Calculated properties

With rSCAN, we obtain for orthorhombic ordered Al0.75In0.25P0.75Sb0.25 [No. 25] (remark: doubtful: it includes the strain energy of another functional's geometry) an In4P3Sb–Al4P3Sb mixing energy (Pmm2 endmembers as reference) of 6.406 meV/atom.